Computed values

With LAK on r²SCAN geometries, we obtain for 3C-SiC (space group F-43m) doped with 1.5×10²¹ cm⁻³ V occupying 3.12% of the C sites (ordered doping, neutral 3m-symmetry centers, lattice parameters constrained to undoped r2SCAN values, excluding spin-orbit coupling) (remark: not checked against measurements; the valence band edge is ill-defined) a calculated mean energy of the minority-spin impurity band in the gap (above the valence band edge) of 0.88 eV, a calculated bottom of the minority-spin impurity band in the gap (above the valence band edge) of 0.69 eV, a calculated top of the minority-spin impurity band in the gap (above the valence band edge) of 1.01 eV, a filling of the minority-spin impurity band in the gap of 100 %, a share on V of the minority-spin impurity band in the gap of 42 % and a share on V's neighbors of the minority-spin impurity band in the gap of 25 %. With r²SCAN on r²SCAN+rVV10 geometries, we obtain for iron-doped 2H-MoSe2 (P63/mmc) at a doping level of 6.7×10²⁰ atoms/cm³ (4.17% Mo-site substitution) (layered bulk, q = 0 dopants in a periodic supercell, cell fixed at the host r2SCAN+rVV10 lattice, dopant site mm2, spin-orbit coupling not included) (remark: not checked against measurements; another form is close in energy, and other methods may prefer it) a calculated mean energy of the minority-spin impurity band in the gap (above the valence band edge) of 0.79 eV, a calculated bottom of the minority-spin impurity band in the gap (above the valence band edge) of 0.63 eV, a calculated top of the minority-spin impurity band in the gap (above the valence band edge) of 0.87 eV, a filling of the minority-spin impurity band in the gap of 0.0 %, a share on Fe of the minority-spin impurity band in the gap of 42 % and a share on Fe's neighbors of the minority-spin impurity band in the gap of 6 %. Calculations on C-doped cubic BN (F-43m) with 1.56% of the B sites substituted (1.3×10²¹ cm⁻³) (ordered doping, neutral 3m-symmetry centers, lattice parameters constrained to undoped r2SCAN values, excluding spin-orbit coupling) with HSE06 on r²SCAN geometries (remark: not checked against measurements) yield a calculated mean energy of the minority-spin impurity band in the gap (above the valence band edge) of 0.14 eV, a calculated bottom of the minority-spin impurity band in the gap (above the valence band edge) of -0.25 eV, a calculated top of the minority-spin impurity band in the gap (above the valence band edge) of 0.41 eV, a filling of the minority-spin impurity band in the gap of 100 %, a share on C of the minority-spin impurity band in the gap of 5 % and a share on C's neighbors of the minority-spin impurity band in the gap of 40 %. Calculations on F-43m SiGe containing 7.3×10²⁰ cm⁻³ of Mg_Si defects (3.12% of Si sites) (chemically ordered alloy, periodic neutral impurities, r2SCAN lattice of the undoped host, spin-orbit coupling neglected) with LAK on r²SCAN geometries (remark: not checked against measurements; its carriers are neither clearly free nor bound; the valence band edge is ill-defined) yield a calculated mean energy of the minority-spin impurity band in the gap (above the valence band edge) of 0.18 eV, a calculated bottom of the minority-spin impurity band in the gap (above the valence band edge) of 0.06 eV, a calculated top of the minority-spin impurity band in the gap (above the valence band edge) of 0.40 eV, a filling of the minority-spin impurity band in the gap of 14 %, a share on Mg of the minority-spin impurity band in the gap of 4 % and a share on Mg's neighbors of the minority-spin impurity band in the gap of 37 %.